At the RPBE ΔSCF on r2SCAN+rVV10 geometries level, a surface Ti atom (bonded to 5 N, and to F of the adsorbate; 0.1 Å below the adsorbate-free surface's top heavy atom; one of 2 alike) beside intact adsorbed CF2 on clean (100) surface of TiN (coverage 0.86 per nm²) (remark: its lab check passed, but had no case like this) shows a XPS chemical shift of Ti 2p3/2 from the substrate component of 0.03 eV.
At the HSE06 ΔSCF on r2SCAN+rVV10 geometries level, a Ti atom (in C3H8O2Ti; bonded to 2 O, and to 2 O of the surface) of the adsorbed product of the step (O)2Ti(OiPr)2* + H2O → (O)2Ti(OH)(OiPr)* + iPrOH (earlier: Ti(OiPr)4 binds at O-H and loses OiPr as iPrOH, then the grafted group loses OiPr as iPrOH to another O-H) on hydroxylated (001) face of anatase-phase TiO<sub>2</sub> bearing 4.7 terminal OH groups per square nanometer (coverage 0.78 per nm²) (remark: not checked against measurements; the real surface's full reconstruction is left out; the product may have lower forms; less sure for a transition metal in a compound) shows a core-level Ti 2p3/2 binding-energy shift (relative to Ti bonded to 4 O in gaseous Ti(OiPr)4) of 0.48 eV.
According to PBEsol ΔSCF on r2SCAN+rVV10 geometries, a surface Ti atom (bonded to 7 Si, and to N of the adsorbate; 0.1 Å above the adsorbate-free surface's top heavy atom; one of 2 alike) beside intact adsorbed Zr(NMe2)4 on clean C54-TiSi<sub>2</sub>(001) slab (coverage 0.64 per nm²) (remark: its lab check passed, but had no case like this; the thin slab distorts; the surface is metastable, as it has a lower form; a bond of the surface opens) has a XPS chemical shift of Ti 2p3/2 from the substrate component of 0.67 eV.
According to PBEsol ΔSCF on r2SCAN+rVV10 geometries, a Ti atom (in Cl2Ti; bonded to 2 Cl, and to 4 W of the surface) of the adsorbed product of the step TiCl3* → TiCl2* + Cl* (earlier: TiCl4 dissociates at its bond to Cl) on bare W(110) surface (coverage 0.88 per nm²) (remark: not checked against measurements; the product may have lower forms; less sure for a transition metal in a compound) has a XPS chemical shift of Ti 2p3/2 vs. Ti bonded to 4 Cl in TiCl<sub>4</sub>(g) (adsorbate-free surface work function added) of -5.68 eV.
According to HSE06 ΔSCF on r2SCAN+rVV10 geometries, a Ti atom (in Cl3Ti; bonded to 3 Cl, and to 3 O of the surface) of the adsorbed product of the step O-H* + TiCl4 → O-TiCl3* + HCl on hydroxylated hexagonal La2O3(0001), with 10.0 OH per nm² (coverage 0.83 per nm²) (remark: not checked against measurements; one of several forms of this termination; the surface is metastable, as it has a lower form; the product may have lower forms; a little less sure, as it converged slowly; less sure for a transition metal in a compound) has a Ti 2p3/2 core-level shift with respect to Ti bound to 4 Cl atoms in gaseous TiCl<sub>4</sub> of -3.51 eV.
According to r2SCAN ΔSCF on r2SCAN+rVV10 geometries, a Ti atom (in I3Ti; bonded to 3 I, and to 2 O of the surface) of reacted TiI4 (split into I3Ti (on O and Zr) and I (on Zr)) on bare, unpassivated (-111) surface of the monoclinic polymorph of ZrO<sub>2</sub> (coverage 0.75 per nm²) (remark: not checked against measurements; other products may be lower; less sure, as electrons probably drifted into a level that the hole pulls down; less sure for a transition metal in a compound) has a core-level Ti 2p3/2 binding-energy shift (relative to Ti bonded to 4 I in gaseous titanium tetraiodide) of -1.04 eV and a final-state (screening) part of the Ti 2p3/2 shift (relative to Ti bonded to 4 I in gaseous titanium tetraiodide) of -0.81 eV.
According to HSE06 ΔSCF on r2SCAN+rVV10 geometries, a Ti atom (in Cl3Ti; bonded to 3 Cl, and to Si of the surface) of the adsorbed product of the step Si-H* + TiCl4 → Si-TiCl3* + HCl on Si<sub>0.5</sub>Ge<sub>0.5</sub>(100)(2×1) surface with one hydrogen atom bonded to each end of every dimer (coverage 0.82 per nm²) (remark: not checked against measurements; one random arrangement of the alloy; the product may have lower forms; less sure, as electrons probably drifted into a level that the hole pulls down; less sure for a transition metal in a compound) has a Ti 2p3/2 core-level shift with respect to Ti bound to 4 Cl atoms in gaseous TiCl<sub>4</sub> of -4.18 eV.
According to RPBE ΔSCF on r2SCAN+rVV10 geometries, a Ti atom (bonded to 4 Br, and to 4 Ir of the surface) of intact adsorbed TiBr4 on bare Ir(111) surface (coverage 0.98 per nm²) (remark: not checked against measurements; less sure for a transition metal in a compound) has a XPS chemical shift of Ti 2p3/2 vs. Ti bonded to 4 Br in TiBr<sub>4</sub>(g) (adsorbate-free surface work function added) of -3.40 eV.